DFT results

- gallium mononitride, defect pair of substitutional calcium on the gallium site and substitutional iron on the gallium site, charge -1, spin 5/2, about Cs symmetry, nucleus: Ga with 4 N at 1.95 to 1.96 Å, 3.16 Å from the atom with the most spin: HSE06 (remark: the isotropic part lacks core polarization) isotropic hf interaction constant a of ⁶⁹Ga 6.00 MHz, b(⁶⁹Ga) (axial hf term, A∥ = a + 2b) 0.83 MHz
- monoclinic zirconium(IV) oxide [P2_1/c, No. 14], defect pair of substitutional carbon on the oxygen site and substitutional germanium on the zirconium site, charge +1, spin 1/2, on the O site with 4 Zr at a mean 2.21 Å, about C1 symmetry, nucleus: O with 3 Zr at 2.09 to 2.18 Å, 2.73 Å from the atom with the most spin: HSE06 (remark: this charge is never the stable one) isotropic hyperfine parameter a for ¹⁷O -10.8 MHz, anisotropic ¹⁷O hyperfine coupling constant b (A∥ = a + 2b) -3.07 MHz, ¹⁷O quadrupolar coupling constant C_Q -1.11 MHz, electric field gradient asymmetry parameter 0.49, local spin population from Voronoi analysis 0.020 electrons, s-orbital spin population in the atom's PAW sphere 0.001 electrons
- 2H-MoTe2 (P63/mmc) with V on 3.12% of the Mo sites (4.1×10²⁰ cm⁻³), bulk layered crystal, periodic array of neutral dopants, at the undoped r2SCAN+rVV10 lattice, no spin-orbit coupling: r²SCAN on r²SCAN+rVV10 geometries (remark: the same calculation in HSE06 missed its lab check) calculated shift in bandgap energy from the undoped to the doped crystal (host-like band edges) -0.029 eV
- amorphous In-Ga-Zn-O (In:Ga:Zn = 4:1:1), O atom (bonded to 4 In; 3.88 Å from the defect) at an O vacancy holding two H (charge 0; as two H on metals; the missing O was bonded to 3 In; nearest metals In at 2.1 Å, In at 2.2 Å, In at 2.2 Å, In at 3.0 Å and In at 3.4 Å): r²SCAN (remark: such values missed their lab check; a learned potential made the glass) C_Q (e²qQ/h) of ¹⁷O 2.31 MHz, quadrupolar asymmetry parameter η_Q 0.68
- interstitial O near SiO2-covered polar faces of GaN, 5.1 Å into the GaN from interface 2, the N face, (000-1), of GaN against SiO2, bonded to 4 Ga at charge +2, bonded to 3 Ga at charge -2: HSE06 (remark: one site in one model; a metastable level; includes a wider rearrangement of the stack; the defect moves or rebonds away from this site; this method missed its lab check) +2/0 trap level above the GaN valence band edge 1.57 eV
- nickel monoaluminide [Pm-3m, No. 221], under uniaxial tension along [210], all other stress components relaxed: r²SCAN (remark: past the first instability in r2SCAN) lateral strain in the [001] direction at 45% elongation -10.4 %
- LiNbO3-type lithium metatantalate, iron interstitial defect: HSE06 (remark: a lower state may be missing; less sure for a partly filled d or f shell; a charge may not be stable; an unsure finite-size correction; the carriers may be the host's own; the host's gap is unsure; the guest may have taken a host atom's site; this method missed its lab check) (5+/6+) charge transition level above the VBM 0.18 eV, (5+/6+) charge transition level below the CBM 5.25 eV
- Ga2O3 (amorphous), O atom (bonded to 3 Ga; 2.92 Å from the defect) at interstitial H (charge +1; as a hydroxyl; nearest metals Ga at 2.4 Å, Ga at 2.4 Å, Ga at 2.6 Å, Ga at 2.7 Å and Ga at 3.4 Å): LAK on r²SCAN geometries (remark: such values missed their lab check; a learned potential made the glass) C_Q (e²qQ/h) of ¹⁷O 5.22 MHz
- ordered Hf0.5Zr0.5O2 [Pc, No. 7], substitutional lanthanum on the hafnium site, net spin moment: 1 μB for charge 0, 0 μB for charge -1: HISS (remark: the same atoms are lower as another defect; this method missed its lab check) (-/0) charge transition level above the VBM 1.17 eV, (-/0) charge transition level below the CBM 5.33 eV
- amorphous oxide of In and Zn in the atomic ratio 1:5, O atom (bonded to 4 Zn; 3.76 Å from the defect) at interstitial H (charge -1; as a hydroxyl; nearest metals Zn at 2.4 Å, Zn at 2.4 Å, Zn at 2.4 Å, Zn at 2.6 Å and Zn at 2.7 Å): r²SCAN (remark: such values missed their lab check; a learned potential made the glass; metals trap two of the electrons, and in HSE06 such forms are almost never as stable as charge +1; includes a lasting rearrangement of the glass) C_Q (e²qQ/h) of ¹⁷O -1.58 MHz, quadrupolar asymmetry parameter η_Q 0.73
- Si–O bond scission in SiF3-OSi(OH)3, a molecular model of SiO2, via acidic hydrolysis with H3O⁺ in water, A-type (associative) path, +1 explicit H2O, 1 M etchant: r²SCAN-D4/SMD//B3LYP-D4 (remark: this method missed its lab check; with so few waters the separated reactants lie too high, so the etchant seems too reactive) ΔG of the product complex vs. separated reactants (25 °C) 53.9 kJ mol⁻¹
- H/Ag(111) with 6.9 H atoms nm⁻² adsorbed on the originally clean surface, in-plane supercell area: 0.86 nm2: rev-vdW-DF2//r²SCAN+rVV10 (remark: r2SCAN+rVV10 missed its lab check on level shifts) Φ 4.91 eV, Δφ vs. the unmodified surface 0.17 eV
- polar orthorhombic (Pca21) HfO2 with Ba on 6.25% of the cation sites and W on 6.25% of the cation sites, stress-free, one quasi-random Hf28Ba2W2O64 cell, uniform polarization reversal with oxygen crossing the cation planes, through Pbcm: LDA (remark: the same calculation in r2SCAN+rVV10 missed its lab check; real films switch at far lower fields) ideal coercive field from the steepest point of the switching energy profile, forward 16.7 MV/cm, intrinsic E_c from the steepest slope of the path (backward) 15.9 MV/cm
- amorphous In-Zn oxide (In:Zn = 1:2), O atom (bonded to 3 In and 1 Zn; 3.27 Å from the defect) at interstitial H (charge -1; as a hydroxyl; nearest metals Zn at 2.3 Å, Zn at 2.5 Å, In at 2.6 Å, In at 2.6 Å and In at 2.8 Å): r²SCAN (remark: such values missed their lab check; a learned potential made the glass; it may ionize in a larger cell; metals trap two of the electrons, and in HSE06 such forms are almost never as stable as charge +1; includes a lasting rearrangement of the glass) C_Q (e²qQ/h) of ¹⁷O -0.74 MHz, quadrupolar asymmetry parameter η_Q 0.84
- amorphous In-Zn oxide (In:Zn = 1:3), In atom (bonded to 6 O; 2.73 Å from the defect) at an O vacancy holding two H (charge +2; as one H on metal and a hydroxyl; the missing O was bonded to 1 In and 3 Zn; nearest metals In at 1.9 Å, Zn at 2.2 Å, Zn at 2.2 Å, Zn at 2.3 Å and In at 3.3 Å): LAK on r²SCAN geometries (remark: such values missed their lab check, which had only other elements; a learned potential made the glass) indium-115 quadrupolar coupling C_Q -182 MHz
- amorphous In2O3, O atom (bonded to 4 In; 3.08 Å from the defect) at interstitial H (charge -1; as H on metal; nearest metals In at 1.9 Å, In at 2.1 Å, In at 2.9 Å, In at 3.3 Å and In at 3.4 Å): HSE06 on r²SCAN geometries (remark: such values missed their lab check; a learned potential made the glass; usually not the lowest form at this charge) C_Q (e²qQ/h) of ¹⁷O -1.62 MHz
- bare monoclinic HfO2(001), Ta atom (in Cl4Ta; bonded to 4 Cl, and to 2 O of the surface) of reacted TaCl5 (split into Cl4Ta (on Hf and O) and Cl (on Hf)), coverage 0.95 per nm²: PBEsol ΔSCF on r²SCAN+rVV10 geometries (remark: not checked against measurements; the surface is metastable, as it has a lower form; other products may be lower; less sure for a transition metal in a compound) Ta 4f7/2 BE shift from Ta with 5 bonded Cl neighbors in TaCl5 vapor -1.55 eV
- amorphous SiO2 with 4.1 OH per nm², band of the symmetric C-H stretch of CH3 bonded to C (one mode per cell) at the reacting site after the step O-H* + O-Si(nPr)Cl2* → (O)2Si(nPr)Cl* + HCl (earlier: Si(nPr)Cl3 binds at O-H and loses Cl as HCl), 1.5 nm² cell: PBEsol (remark: one small patch, and a learned potential made the glass; the product may have lower forms) mean length of the bonds involved in the stretch 1.104 angstrom
- reaction [CH3][N]1[SiH]2[N]([CH3])[C]12[CH3]* → cyclo[C(CH3)(NCH3)N(CH3)SiH]* on Ni/Si-terminated NiSi(010) (axes b < a < c): r²SCAN+rVV10//rev-vdW-DF2 (remark: not checked against measurements; a pose with a barely broken bond is lower) reaction energy for separately adsorbed reactants and products 0.40 eV
- HCl-assisted H2O2 oxidation of the Si-Si bond of the Si model cluster SiH(SiH3)F-SiH3 in aqueous solution, microsolvated by 3 additional waters, 1 M etchant with its components preassociated, oxidation via a stepwise route: ωB97M-V/SMD//B3LYP-D4 (remark: this method missed its lab check; in ωB97M-V/SMD it lies below a neighboring minimum, so is no barrier from that side) G(TS1) − G(separated reactants) for Si–O bond formation with H transfer at 25 °C 59.0 kJ mol⁻¹
- the reaction RuCl2(CO)2* → RuCl2(CO)* + CO* on Al/Ru-terminated RuAl(110): harmonic transition-state theory on r²SCAN+rVV10//rev-vdW-DF2 (remark: the same calculation in rev-vdW-DF2 missed its lab check on barriers; an earlier saddle may be higher; the slab's lower magnetic state isn't used) log10 of the forward rate constant in s⁻¹ at 200 °C 8.6, log10 of the forward rate constant in s⁻¹ at 300 °C 9.3, log10 of the forward rate constant in s⁻¹ at 400 °C 9.9, log10 of the site-normalized backward rate constant in s⁻¹ at unit coverages, 300 °C 9.6
- titanium(III) nitride [Fm-3m, No. 225], atomic nitrogen adsorbed on the (100) surface, (501) vicinal, unreconstructed, [010] step direction, terrace width 10.5 Å, 1 N/8.4 Å of step, N at step with 1 Ti(foot) + 1 Ti(edge) neighbours: PBEsol (remark: converged only to about 0.04 eV) ΔΦ relative to the clean surface 0.59 eV
- Ge(100)-(2×1), with one SH and one H on each dimer, and every SH on the same side of the row, recoil ejection of GeH from the surface, kick along the outward normal to the group GeH as a whole, which has 3 Ge-Ge bonds to the surface and whose Ge lies 2.34 Å below the highest atom, 1.28 nm² cell at 0 K: PBEsol on r²SCAN geometries (remark: the same calculation in r2SCAN missed its lab check on differences between elements' cohesive energies) single-point removal energy of neutral GeH with no geometry optimization 5.55 eV
- copper dialuminide [I4/mcm, No. 140], argon atoms randomly occupying aluminum lattice sites, mean over directions with stationary atoms, defect-to-lattice-site ratio 2.9:100, or 4% of the aluminum positions: r²SCAN + Kubo-Greenwood on PBEsol geometries (remark: many defects may have changed form on relaxing) residual resistivity ρ_0 29.9 uOhm cm, residual resistivity per unit defect concentration 10 μΩ cm per % of sites
- pristine Rh(111) slab, band of the symmetric Rh-C stretch of CH bonded to two C and Rh (mixed with the skeletal bend at CH bonded to two C and Rh; 2 modes per cell) at the reacting site after the step RuCp2 → Ru(C5H5)* + C5H5*, slab model with a cell area of 1.0 nm²: r²SCAN+rVV10 (remark: such values missed their lab check in r2SCAN+rVV10; the product may have lower forms) lowest harmonic frequency in the band 362 cm-1, upper end of the band's harmonic frequency range 389 cm-1
- insertion channel of the gas-phase SiHCl + SiF4 reaction leading to SiHClFSiF3: transition-state theory with Eckart tunneling on PBE0-D3(BJ)//ωB97X-D3(BJ) (remark: the same calculation in ωB97M-V missed its lab check on rates; may be far slower at low pressure) log10 rate constant (cm3 molecule-1 s-1, 100 °C, high-P limit) -17.2, log10 rate constant (cm3 molecule-1 s-1, 200 °C, high-P limit) -16.5, log10 rate constant (cm3 molecule-1 s-1, 300 °C, high-P limit) -15.9, log10 rate constant (cm3 molecule-1 s-1, 400 °C, high-P limit) -15.5
- polar orthorhombic (Pca21) HfO2 with Sr on 6.25% of the cation sites and Ta on 12.5% of the cation sites, stress-free, one quasi-random Hf26Ta4Sr2O64 cell, single domain, axis 1 the long one and 3 along the polarization as counted from fluorite: r²SCAN+rVV10 e33 (clamped-ion) 0.59 C m⁻², e33, ionic part -1.77 C m⁻², elastic stiffness coefficient C33, clamped-ion contribution 452 GPa
- gallium monophosphide, substitutional platinum on the gallium site, charge -2, spin 1/2, about Cs symmetry, nucleus: Pt with 4 P at 2.32 to 2.33 Å, part of the defect and with the most spin: HSE06 (remark: transition-metal guests' couplings missed their lab check; much of the isotropic part may be the PAW potential's error; the orbital term is left out, and may be large) smallest-magnitude principal value of the ¹⁹⁵Pt hyperfine tensor 325 MHz, intermediate-magnitude principal value of the ¹⁹⁵Pt hyperfine tensor -436 MHz, largest-magnitude principal value of the ¹⁹⁵Pt hyperfine tensor -535 MHz, core-polarisation contribution to the ¹⁹⁵Pt Fermi-contact hyperfine constant -567 MHz
- Si32C16O48H32 model of organosilicate glass (SiCOH) in which one bridge in four is CH2, reaction Si-C + H2S → Si-SH + H-C of one molecule with one Si-C bond, for one representative 1.86 Å Si–C bond, attacked Si coordinated by 2 O and 2 C, leaving C by 2 H and 2 Si, at 107°, 110° and 115° to the breaking bond: PBE0-D3(BJ) on r²SCAN+rVV10 geometries (remark: barely checked against measurements; the glass is a bond-switching model; probably about 0.2 eV too low, to judge by coupled cluster on molecules) TS energy (relative to the isolated molecule and bare glass) 2.57 eV, activation energy relative to the molecule's lowest-energy state next to the bond 3.08 eV
- bimolecular gas-phase exchange IrHF5 + SiH4 → IrH2F4 + SiH3F: PW6B95-D3(BJ)//ωB97X-D3(BJ) (remark: not checked against measurements; a species has a lower, rearranged form; strong spin-orbit coupling is left out) molar reaction enthalpy Δ_rH at T = 298 K -260.8 kJ mol⁻¹
- MoF5 adsorbed on Si-terminated Mo3Si(110) precovered with 5.9 CH3 per nm², 1.35 nm² cell: optB88-vdW//rev-vdW-DF2 (remark: the same calculation in rev-vdW-DF2 missed its lab check on clean surfaces; the layer rearranges into a higher form than its reference, and a lower one may exist; an adsorbed state may be short-lived) change in E_ads with respect to the pristine surface (positive = less strongly bound) 0.79 eV
- amorphous In-Ga-Zn-O (In:Ga:Zn = 2:1:3), O atom (bonded to 1 In and 3 Zn; 2.53 Å from the defect) at an O vacancy holding one H (charge -1; as H on metal; the missing O was bonded to 2 In and 2 Zn; nearest metals Zn at 1.5 Å, In at 1.7 Å, Zn at 2.1 Å, In at 2.5 Å and In at 3.5 Å): LAK on r²SCAN geometries (remark: such values missed their lab check; a learned potential made the glass; it may ionize in a larger cell; metals trap two of the electrons, and in HSE06 such forms are almost never as stable as charge +1) C_Q (e²qQ/h) of ¹⁷O -1.01 MHz